Compound & Symmetry & System & Method & Result \\
\hline
ScTiN2 & R-3m & (0001) surface, ending in half a plane of Sc over N & r2SCAN & outward relaxation of surface Sc atoms relative to the slab center -0.21 Å \\
GdAg2Si2 & I4/mmm & (112) surface, top layer Si, then GdAg2 & r2SCAN & outward relaxation of surface Si atoms relative to the slab center 0.03 Å \\
SrV2O5 & Pmmn & (021) surface, ending in O over O and V & r2SCAN+U & outward relaxation of surface O atoms relative to the slab center -0.16 Å \\
Y6OsI10 & P-1 & (001) surface, top layer I, then I and I & r2SCAN+rVV10 & outward relaxation of surface I atoms relative to the slab center -0.03 Å \\
RhSbP & P21/c & (100) surface, ending in Sb over Rh & r2SCAN & outward relaxation of surface Sb atoms relative to the slab center 0.04 Å \\
CaSnP & P4/nmm & (110) surface, top layer CaSnP, then CaSnP & r2SCAN+rVV10 & outward relaxation of surface Ca atoms relative to the slab center -0.11 Å; outward relaxation of surface Sn atoms relative to the slab center 0.03 Å; outward relaxation of surface P atoms relative to the slab center 0.03 Å \\
Mg2C3 & Pnnm & (110) surface, ending in Mg over C & r2SCAN & outward relaxation of surface Mg atoms relative to the slab center -0.19 Å \\
Tl2PdSe2 & Pbam & (010) surface, top layer Tl, then Se & r2SCAN+rVV10 & outward relaxation of surface Tl atoms relative to the slab center -0.12 Å \\
BaMg2P2 & P-3m1 & (10-11) surface, top layer Mg, then P & r2SCAN+rVV10 & outward relaxation of surface Mg atoms relative to the slab center -0.38 Å \\
La2AuSn2 & C2/m & (001) surface, top layer Sn, then Au & r2SCAN & outward relaxation of surface Sn atoms relative to the slab center -0.28 Å \\
CuAu-ordered InAlAs2 & P-4m2 & (112) surface, ending in As over InAl & r2SCAN+rVV10 & outward relaxation of surface As atoms relative to the slab center 0.26 Å \\
Zr3NiO & Cmcm & (010) surface, top layer a half-occupied layer of O, then Zr & r2SCAN & outward relaxation of surface O atoms relative to the slab center -0.27 Å \\
Mg2ZnO3 & P-3m1 & (10-11) surface, ending in half a plane of Zn over O & r2SCAN & outward relaxation of surface Zn atoms relative to the slab center -0.22 Å \\
Heusler Ni2MnSn & Fm-3m & (100) surface, top layer a half-occupied layer of Ni, then MnSn & r2SCAN & outward relaxation of surface Ni atoms relative to the slab center -0.37 Å \\
Sc4Pd2AuZn & R-3m & (01-18) surface, top layer Pd, then Sc4AuZn & r2SCAN & outward relaxation of surface Pd atoms relative to the slab center -0.40 Å \\
Ag2AlBO4 & I-4 & (100) surface, top layer O, then O & r2SCAN & outward relaxation of surface O atoms relative to the slab center -0.22 Å \\
Sc2Fe3Al & P6_3/mmc & (0001) surface, top layer a half-occupied layer of Al, then Sc & r2SCAN & outward relaxation of surface Al atoms relative to the slab center -0.04 Å \\
Ba3Sc2O5F2 & I4/mmm & (100) surface, top layer Ba3Sc2O5F2, then Ba3Sc2O5F2 & r2SCAN & outward relaxation of surface Sc atoms relative to the slab center -0.11 Å; outward relaxation of surface F atoms relative to the slab center -0.51 Å \\
K2GeAs2 & Ibam & (110) surface, ending in K over As & r2SCAN+rVV10 & outward relaxation of surface K atoms relative to the slab center -0.14 Å \\
K2CuCl4·2H2O & P4_2/mnm & (110) surface, top layer a half-occupied layer of K, then Cl & r2SCAN & outward relaxation of surface K atoms relative to the slab center -0.53 Å \\
Zr6FeAl2 & P-62m & (10-10) surface, ending in Zr over Al & r2SCAN & outward relaxation of surface Zr atoms relative to the slab center -0.14 Å \\
MgPtAu2O4 & P2/m & (11-1) surface, top layer 2 O, then MgPtAu2 & r2SCAN & outward relaxation of surface O atoms relative to the slab center -0.05 Å \\
HfTiO4 & Cmmm & (010) surface, top layer O, then HfTiO2 & r2SCAN & outward relaxation of surface O atoms relative to the slab center 0.03 Å \\
face-centered cubic Sn & - & (100) surface, top layer Sn, then Sn & r2SCAN & outward relaxation of surface Sn atoms relative to the slab center -0.12 Å \\